Calculated properties

r2SCAN+rVV10 run on BiCo2GaNb2 (I-42d, tetragonal) finished: heat of formation = -0.19 eV per atom
SevenNet-0+D3(BJ) (machine-learned potential) run on Cd4HgS6Zn (P1, triclinic) (remark: without LO-TO splitting) finished: top zone-centre optical mode = 294 1/cm
HSE06 hybrid DFT run on Cu5PtTi4 (P3m1, trigonal) (remark: doubtful: it includes the strain energy of another functional's geometry) finished: heat of formation = 0.09 eV per atom
r2SCAN meta-GGA run on Ca6LiN3Na2Se3 (C2/m, monoclinic) finished: volume per atom = 19.9 Å^3/atom
DFT (PBEsol) run on GaN5Sc3Y (Imm2, orthorhombic) finished: directional harmonic mean hole mass ⟨1/mh*⟩⁻¹ = 0.419 m_0
revTPSS run on Ba2F2NiO2 (I4/mmm, tetragonal) finished: density of states N(E) averaged over approximately EF ± 0.2 eV = 0.300 states/eV per atom, spin polarization P close to the Fermi level = -67.09 %, largest local spin magnetic moment μ_spin = 0.963 μ_B
MACE-MPA-0 (machine-learned potential) run on CuMnNaSe2 (Cm, monoclinic), biaxial ε∥ = -1.6%, (001) plane finished: volume per atom = 21.0 Å^3/atom
r2SCAN+rVV10 run on CoGa8Ni3Sc4 (Cm, monoclinic) finished: density of states N(E) averaged over approximately EF ± 0.4 eV = 0.474 states/eV per atom
rVV10 run on C7H3F2N (P2_1/m, monoclinic) finished: B0 = 13 GPa
HSE06 hybrid DFT run on Au2Nb3 (I4/mmm, tetragonal), biaxial ε∥ = +1%, (001) plane finished: computed E_gap = 0.00 eV
r2SCAN meta-GGA run on BaZrO3 (I4/mcm), +6.75% shear strain between [100] and [001] finished: computed E_gap = 3.45 eV; vs experiment: unstrained BaZrO3 (cubic perovskite, Pm-3m): band gap 5.3 eV
HSE06 hybrid DFT run on CdAl2O4 (P-42m) finished: second-order elastic constant C33 = 186.9 GPa, second-order elastic constant C44 = 37.55 GPa, VRH Poisson's ratio = 0.334
rMGGAC run on RbLaS2 (R-3m) finished: directional harmonic mean hole mass ⟨1/mh*⟩⁻¹ = 0.882 m_0
r2SCAN meta-GGA run on B2Ni3Pt2 (C2/m, monoclinic), P = 3 GPa finished: largest Pt–ligand distance in the first coordination shell = 2.216 Å, ΔV/V0 = -1.184 %
TPSS run on Cr (Im-3m), -0.5% biaxial strain in the (001) plane finished: density of states N(E) averaged over approximately EF ± 0.2 eV = 0.676 states/eV per atom, average vF = 5.433 10⁵ m/s, elastic strain energy = 1.086 meV per atom, average in-plane stress (tensile positive) = -3.031 GPa
PET-MAD-S 1.6+D3(BJ) (machine-learned potential) run on C4H5BrAtN3 (P-1, triclinic) finished: heat of formation = -0.15 eV per atom
BEEF-vdW run on Hf3PdCoAuAl3 (P-6) finished: heat of formation = -0.57 eV per atom
r2SCAN meta-GGA run on LaOTe (Cmce, orthorhombic), biaxial ε∥ = +1%, (001) plane finished: largest O–ligand distance in the first coordination shell = 2.530 Å, out-of-plane strain ε⊥ for the (001) orientation = -0.757 %
r2SCAN meta-GGA run on monoclinic FOSc (P2_1/c, monoclinic), biaxial ε∥ = -1%, (001) plane finished: electron effective mass = 2.46 m_0
PET-MAD-S 1.6 (machine-learned potential) run on CuMgScZn (P-43m, cubic) finished: modulus of rigidity (Hill average) = 37.46 GPa, Hill-averaged Young's modulus = 94.32 GPa, highest Γ-point phonon frequency of the simulation cell = 264.8 1/cm, energy per atom referenced to the F-43m atomic arrangement = 35.50 meV per atom, VRH Poisson's ratio = 0.259, isotropic aggregate VP = 4.884 km/s
r2SCAN+SOC run on Ba2TaPt4Si3 (P-4m2) finished: density of states N(E) averaged over approximately EF ± 0.2 eV = 0.545 states/eV per atom
DFT (PBEsol) run on USbBi (P4/nmm), +3.6% biaxial strain in the (001) plane, other dimensions held finished: density of states N(E) averaged over approximately EF ± 0.4 eV = 2.408 states/eV per atom, largest local spin magnetic moment μ_spin = 2.114 μ_B, elastic strain energy = 41.92 meV per atom, average in-plane stress (tensile positive) = 6.050 GPa
DFT (PBEsol) run on Al4CdGa2La (P4/mmm, tetragonal) (remark: without LO-TO splitting) finished: top zone-centre optical mode = 300 1/cm
DFT (PBEsol) run on hexagonal Si2Y, under uniaxial strain of +2% in the [0001] direction finished: computed E_gap = 0.00 eV; vs experiment: unstrained Si2Y (phase not stated): band gap 0 eV (metallic, no gap)